Crystal, Space group, System, Theory, Computed energy band gap [eV]
hexagonal ordered TiP0.5Sb0.5, #194, -, MS2, 0.00
Ta3ZrW2C3, P3m1, -, BEEF-vdW, 0.00
monoclinic GdY3Al4O12, #6, -, DFT-HSE06, 7.32
orthorhombic YTiNO2, #24, -, DSH, 2.88
Cd2InBiO6, R3, -, QSGW, 2.03
orthorhombic Ni4B3, -, at a pressure of 6 GPa, DFT (LDA), 0.00
trigonal Sr2Al2Te5, #164, -, HSE06+D3(BJ), 0.88
hexagonal VRh3, #194, -, DFT-r2SCAN, 0.00